First-principles data

HSE06 on r²SCAN geometries run on amorphous InGaZnO_x (In/Ga/Zn molar ratio 4/1/1), O atom (bonded to 3 In and 1 Ga; 2.86 Å from the defect) at an O vacancy holding one H (charge -1; as H on metal; the missing O was bonded to 3 In and 1 Ga; nearest metals In at 1.6 Å, In at 1.7 Å, In at 2.5 Å, In at 3.3 Å and In at 3.4 Å) (remark: such values missed their lab check; a learned potential made the glass; it may ionize in a larger cell; metals trap two of the electrons, and in HSE06 such forms are almost never as stable as charge +1) finished: C_Q (e²qQ/h) of ¹⁷O = 2.49 MHz
HSE06 run on gallium nitride, Fe-H pair (Fe_Ga–H_i), charge +1, spin 5/2, about C3v symmetry, nucleus: Fe with 4 N at 1.91 to 2.21 Å, 1 H at 2.04 Å and 3 Ga at 2.65 Å, part of the defect and with the most spin (remark: transition-metal guests' couplings missed their lab check; the orbital term is left out, and may be large) finished: ⁵⁷Fe isotropic HFC constant = -7.29 MHz, anisotropic ⁵⁷Fe hyperfine coupling constant b (A∥ = a + 2b) = -0.32 MHz
r2SCAN run on an extra F atom in amorphous MoN, mean over cells (remark: not checked against measurements; a most stable site has a host atom moved to another place, and a lower one may have been missed; a learned potential made the glass) finished: zero-point correction to the solution energy at the most stable site (from F2 gas) = 0.03 eV, zero-point correction to the activation energy of diffusion = 0.00 eV
r²SCAN+rVV10 run on scandium-doped GaN, hexagonal BN-like polymorph with planarity enforced, 41.7% cation-site doping, clamped to the wurtzite phase's (0001) plane at +2% biaxial strain, one quasi-random Ga28Sc20N48 cell (remark: not checked against measurements) finished: ΔE vs. wurtzite film = 157.0 meV per formula unit
harmonic transition-state theory on r²SCAN+rVV10//rev-vdW-DF2 run on Si2H6* dissociation to 2 SiH3* on Mo(110) pre-covered with 10.7 O atoms/nm², 1.12 nm² cell (remark: the same calculation in rev-vdW-DF2 missed its lab check on clean surfaces' barriers; the layer rearranges into a higher form than its reference, and a lower one may exist; an adsorbate has partly split; an adsorbed state may be short-lived; it may split as it lands; the layer has a lower arrangement that the search missed) finished: decadic logarithm of the forward rate coefficient in s⁻¹ at 200 °C = 6.2, decadic logarithm of the forward rate coefficient in s⁻¹ at 300 °C = 7.4, decadic logarithm of the forward rate coefficient in s⁻¹ at 400 °C = 8.2
ωB97M-V//ωB97X-D3(BJ) run on gas-phase dissociation 4-NCC6H4NH2 → C7H5N2 (SMILES N#Cc1ccc([NH])cc1) + H, parent molecule: 4-aminobenzonitrile (remark: not checked against measurements) finished: energy required to break the bond at T = 0 K = 3.99 eV
r²SCAN+rVV10 run on wurtzite AlN with a La cation site fraction of 25% and every dopant column along c fully occupied, stress-free, Al36La12N48 cell finished: average Bader charge of Al = 2.48 e, average Bader charge of La = 1.82 e, average Bader charge of N = -2.31 e
ωB97M-V without VV10//ωB97X-D3(BJ) run on gaseous Ni(CO)3, name: tricarbonylnickel (remark: not checked against measurements) finished: static electronic polarizability (αxx + αyy + αzz)/3 = 11.0 Å^3
ωB97M-V//ωB97X-D3(BJ) run on the gas-phase ion-pair formation e⁻ + Ti(NMe2)(OH) → Ti(OH)⁺ + NMe2⁻ + e⁻ (remark: not checked against measurements; unsure, as CCSD(T) disagrees) finished: 0 K thermochemical limit for the reaction = 9.42 eV
ωB97M-V/SMD//B3LYP-D4 run on aqueous cleavage of the Sn-O bond of Sn(OH)3-OZn(OH)(H2O)2 (a cluster model of an oxide of In, Ga, Zn or Sn, such as IGZO or ITO) by HCl, 3 further explicit waters, etchant at 1 mol/L, its parts already together, a path on which the metal first binds the new group (remark: this method missed its lab check; the metal has fewer neighbors than in many solids, so may react far more easily than its film; the metal may hold too few waters; ωB97M-V's barriers on metals are below measured ones; forms with a further bridge, which can be much lower, were left out) finished: ΔG‡ at 25 °C (maximum rise in G from the reactants or any prior minimum) = 63.2 kJ mol⁻¹, base-10 logarithm of the per-bond Eyring rate in s⁻¹ at 25 °C and a pre-associated etchant concentration of 1 mol L⁻¹ = 1.7
r²SCAN on r²SCAN+rVV10 geometries run on clean amorphous InGaZnO4, N atom (bonded to H and 2 Si, and to Ga of the surface; donating an H bond to O) of intact adsorbed SiMe3(NHSiMe3), coverage 0.86 per nm² (remark: one small patch, and a learned potential made the glass; a bond of the surface opens) finished: Bader charge on N in the ground state = -1.93 e, N Bader charge (core-hole state, incl. hole charge) = -1.58 e, screening electrons gained by the adsorbate with the core hole (Bader count, which overstates charge transfer) = 0.26
r2SCAN run on β-gallium oxide, Sr replacing Ga (Sr_Ga), charge -1, on the Ga site with 6 O at 1.94 to 2.07 Å (remark: such values missed their lab check) finished: initial-state O 1s BE shift vs. pristine bulk (one atom at 2.3 Å from the defect center, lower-valued of 2 distinct environments there) = -1.38 eV, O 1s BE(defective) − BE(pristine), initial state only, 2-atom mean for the higher-valued of 2 kinds of site at 2.3 Å from the defect centre = -1.20 eV, initial-state O 1s BE shift vs. pristine bulk (one atom at 2.4 Å from the defect center, lower-valued of 2 distinct environments there) = -0.92 eV, O 1s BE(defective) − BE(pristine), initial state only, 2-atom mean for the higher-valued of 2 kinds of site at 2.4 Å from the defect centre = -0.84 eV, initial-state O 1s core-level shift ΔEB with respect to the perfect crystal for the atom at 3.0 Å from the defect centre = 0.11 eV
r2SCAN run on CsCl-type RuAl(110) exposed to 4.0 chlorine atoms per nm², deposited randomly, post-deposition annealed, mean of 2 samples, 101 Å² surface cell (remark: not checked against measurements) finished: k∥-conserving fraction of electron reflection = 0.61, interband reflection probability of electrons = 0.37
r²SCAN+rVV10 run on initially clean Ag(111) after adsorption of 1.2 I atoms per nm², reaction I(g) → I(surface), 0.86 nm² cell (remark: this method missed its lab check) finished: mean energy of reaction for building up this coverage from zero = -2.88 eV
LDA run on single CuInP2S6-type layer of CuInP2S6, at +1% biaxial strain, relaxed from a polar start, dipole pointing up (remark: the same calculation in r2SCAN+rVV10 missed its lab check) finished: height of the mobile cation above the layer's middle = 1.362 Å
transition-state theory on rev-vdW-DF2//r²SCAN+rVV10 run on clean Si0.75Ge0.25(001)-2×1, strained to the lattice of Si (−1.0%), reaction SiH4(g) → SiH3* + H* (dissociative adsorption) at the two atoms of one dimer (bare Si and bare Si), 2.36 nm² cell (remark: r2SCAN+rVV10 missed its lab check on barriers; one random arrangement of the alloy) finished: log₁₀ of the rate of crossing the barrier from the gas, per free site, in s⁻¹, at p = 1 Torr and T = 400 °C = 2.2, log₁₀ of the rate of crossing the barrier from the gas, per free site, in s⁻¹, at p = 1 Torr and T = 600 °C = 2.4, log₁₀ of the rate of crossing the barrier from the gas, per free site, in s⁻¹, at p = 1 Torr and T = 800 °C = 2.6, log₁₀ of the rate of crossing the barrier from the gas, per free site, in s⁻¹, at p = 1 Torr and T = 1000 °C = 2.7, log10(k/s⁻¹) from the adsorbed state at 400 °C = 8.9, log10(k/s⁻¹) from the adsorbed state at 600 °C = 9.6
RPBE run on B solute at the (20-21)[1-210] symmetrical tilt grain boundary in hcp Ru, one solute atom per 0.72 nm² (remark: only its sign in r2SCAN was checked against measurements) finished: solute-induced change in the work of separation per solute atom in the Rice-Wang model, solute staying where cleavage leaves it (negative = embrittling) = 0.34 eV
HSE06 + Boltzmann transport with a constant mean free path run on Co6MgGe6 [P6/mmm, #191], r2SCAN structure (remark: not checked against measurements) finished: transverse orbital magnetoresistance ratio averaged over three axes for field times mean free path of 100 T nm = 1.7 %, transverse orbital magnetoresistance ratio averaged over three axes for field times mean free path of 1000 T nm = 35 %, ordinary (orbital) longitudinal magnetoresistance averaged over three axes at a field–mean-free-path product of 100 T nm = 0.94 %, ordinary (orbital) longitudinal magnetoresistance averaged over three axes at a field–mean-free-path product of 1000 T nm = 16 %
r²SCAN+rVV10 on rev-vdW-DF2 geometries run on bare TiN(100), ordered monolayer of the thiol C11H24OS (R-SH → RS* + ½ H2, R = 11-hydroxyundecyl) (remark: this kind of calculation missed its lab check) finished: packing density with the lowest energy per molecule among 3.2, 3.74 and 4.48 = 4.48 molecules/nm²
transition-state theory on HSE06-D3(BJ)//r²SCAN+rVV10 run on amorphous Ta2O5 with 4.7 OH per nm², reaction Hf(NMe2)4 → Hf(NMe2)3* + NMe2* (Hf(NMe2)4 = tetrakis(dimethylamido)hafnium), 1.27 nm² cell, gas at 10 Pa (remark: r2SCAN+rVV10 missed its lab check on sticking probabilities; crowded by its periodic images; one patch of a glass that a learned potential made; the product can fall back, so it assumes a further step that takes 1 s; the slab has a lower form; with estimated vibrations) finished: log10 of net reaction events per site per second at 150 °C, disregarding competing reactions = -2.8, log10 of net reaction events per site per second at 250 °C, disregarding competing reactions = -2.5, log10 of net reaction events per site per second at 350 °C, disregarding competing reactions = -4.6, log10 of net reaction events per site per second at 450 °C, disregarding competing reactions = -6.7
PBEsol run on Mg-substituted rutile TiO2 (8-f.u. supercell, 1 Mg_Ti, 1 oxygen vacancy), lowest arrangement found, (110) film at 0% biaxial strain, space group Cm (remark: not checked against measurements; for one orientation of the dopants) finished: strain energy E_strain relative to the zero-stress cell = 0.0 meV per formula unit, ½(σ11 + σ22) in the film plane (positive when tensile) = 0.0 GPa
r²SCAN+rVV10 run on GaCl3/cubic TaN(100) adsorption system (bare surface, distorted), coverage 0.65 per nm², intact (remark: partly dissociated, with a bond stretched by over 18%; the thin slab distorts; the surface is metastable, as it has a lower form; at best metastable, as a reacted form is lower in r2SCAN+rVV10) finished: shortest bond from adsorbate Ga to surface Ta = 2.66 angstrom, shortest bond from adsorbate Cl to surface Ta = 2.49 angstrom, largest-magnitude change in Ga-Cl bond length on adsorption (signed) = 0.462 angstrom
optB88-vdW on rev-vdW-DF2 geometries run on clean copper (111) surface, ordered monolayer of the phosphonic acid C6H6F9O3P (R-PO(OH)2 → RPO3H* + ½ H2, R = 1H,1H,2H,2H-perfluorohexyl), 3.04 molecules per nm², 1 per cell (remark: not checked against measurements) finished: per-molecule reaction energy ΔEr (from the uncoated surface and gaseous reactant, ΔEr < 0 favorable) = -2.02 eV
LAK on r²SCAN geometries run on 3C-SiC:In (F-43m, 0.926% of C sites, [In] = 4.5×10²⁰ cm⁻³), periodic array of neutral dopants, at the undoped r2SCAN lattice, no spin-orbit coupling (remark: not checked against measurements) finished: energy shift of the lowest minority-spin split CBM level relative to the undoped host = -0.100 eV, minority-spin CB edge spectral weight in the lowest split component = 32 %, doping-induced shift of the second-lowest level of the split conduction band edge (minority spin) = 0.044 eV, minority-spin spectral weight of the second-lowest CBM sublevel = 66 %
transition-state theory on HSE06-D3(BJ)//r²SCAN+rVV10 run on amorphous SiO2 film surface with an areal OH density of 4.1/nm², reaction O-H* + Hf(NEtMe)4 → O-Hf(NEtMe)3* + HNEtMe (Hf(NEtMe)4 = tetrakis(ethylmethylamido)hafnium) at a full inhibitor layer of bis(dimethylamino)dimethylsilane (bound by SiMe2(NMe2)2 + H* → SiC4H12N* + C2H7N; 2.1 per nm²), 1.45 nm² cell, gas at 10 Pa (remark: not checked against measurements; from a constrained structure, not a true saddle; one patch of a glass that a learned potential made; the slab has a lower form; with estimated vibrations) finished: log10 of net reaction events per site per second at 150 °C, disregarding competing reactions = -9.6, log10 of net reaction events per site per second at 250 °C, disregarding competing reactions = -9.3, log10 of net reaction events per site per second at 350 °C, disregarding competing reactions = -9.0
r²SCAN-D4/SMD//B3LYP-D4 with no outer waters and a literature proton hydration energy run on the aqueous equilibrium [Co(H2O2)(O2)(H2O)4]⁺ ⇌ [Co(HO2)(O2)(H2O)4] + H⁺, ligand, in any protonation state: peroxide (remark: the same calculation in ωB97M-V/SMD missed its lab check; the method's mean absolute error on like measurements is 4.0 log units; a ligand is largely a radical, so the oxidation state is only formal) finished: pKa (25 °C) = 3.7
a mean-field microkinetic model on r²SCAN+rVV10//rev-vdW-DF2 (worse than guessing on published processes) run on thermal ALD of NiSi on Ni/Si-terminated NiSi(111) from NiCp2, then SiCl4, then H2, doses: 10 Pa for 2 s then 100 Pa for 10 s then 100 Pa for 10 s, with 5 s purges (remark: this model missed its lab check; the model has no sink for the precursor's carbon, so any that stays limits growth; no growth of NiSi, with solid C favoured; that may be false, as this functional puts deposition too far uphill; not yet steady) finished: net Ni loading per cycle at T = 300 °C = 0.0082 atoms/nm², net Si loading per cycle at T = 300 °C = 0.00 atoms/nm², net Ni loading per cycle at T = 400 °C = 0.059 atoms/nm², net Si loading per cycle at T = 400 °C = 0.028 atoms/nm²
rev-vdW-DF2 run on the reaction MoCl5(g) + 2 SiHCl3(g) + 9/2 H2(g) → MoSi2(s) + 11 HCl(g) (remark: this method missed its lab check, putting depositions too far uphill) finished: ΔE_elec of reaction = 3.69 eV, thermodynamic driving force as ΔG of reaction at 200 °C, each gas at 1 bar = 1.41 eV, thermodynamic driving force as ΔG of reaction at 300 °C, each gas at 1 bar = 0.93 eV, thermodynamic driving force as ΔG of reaction at 400 °C, each gas at 1 bar = 0.47 eV
B2GP-PLYP-D3(BJ)//ωB97X-D3(BJ) run on the gas-phase dissociative electron attachment e⁻ + SiH3O → Si(O)H2 + H⁻, parent molecule: siloxy radical (remark: not checked against measurements) finished: 0 K thermochemical limit for the reaction = 0.63 eV
r²SCAN+rVV10 run on P42/nmc-phase Hf0.5Zr0.5O2 whose cation sites are 3.12% Ba and whose O sites are 1.56% vacant, the vacancies compensating the dopant, clamped to the polar phase's (001) plane at -2% biaxial strain, in its own lowest orientation, one quasi-random Zr16Hf15BaO63 cell (remark: this method missed its lab check; the tetragonal cell is distorted, and is tetragonal only on average) finished: mean static k value at fixed strain = 30.6, through-thickness static dielectric constant κ at constant strain, for a film with its fourfold axis along the normal = 25.8, ε_min^S (static, smallest principal value) = 25.5, intermediate principal static κ at fixed strain = 29.9, ε_max^S (static, largest principal value) = 36.3
rev-vdW-DF2 run on interstitial oxygen just below the silicon-terminated (111) surface of C54-phase TiSi2, axes a < b < c, 1.5 O atoms/nm², most stable site up to 2.15 Å deep (remark: the clean surface is partly reconstructed) finished: lowest of the three O normal-mode frequencies in a rigid host = 377 cm⁻¹, middle of three vibrational eigenfrequencies with only the O atom free to move = 459 cm⁻¹, highest of the three vibrational frequencies of O (host atoms fixed) = 522 cm⁻¹
transition-state theory on ωB97M-V//PBE0-D3(BJ) run on gas-phase reaction Si(NHEt)(NMe2)3 → Si(NH2)(NMe2)3 + C2H4 (remark: not checked against measurements) finished: log10 of the first-order rate coefficient at the high-pressure limit, in s⁻¹, at 200 °C = -18.9, log10 of the first-order rate coefficient at the high-pressure limit, in s⁻¹, at 300 °C = -13.3, log10 of the first-order rate coefficient at the high-pressure limit, in s⁻¹, at 400 °C = -9.3